Computed values

When S3 Sn4 Te1 (Pm) is calculated with DFT-HSE06, the calculated energy gap is 0.73 eV.